DFT results

At the HSE level, Li(Ga)–S(N) in gallium mononitride (GaN) (charge +1, spin 1, about Cs symmetry, nucleus: Ga with 4 N at 1.92 to 1.98 Å, 1.98 Å from the atom with the most spin, mean of 2 alike) (remark: the isotropic part lacks core polarization) shows an isotropic ⁶⁹Ga hyperfine coupling a of -49.7 MHz and an axial ⁶⁹Ga hyperfine coupling b (A∥ = a + 2b) of 2.16 MHz.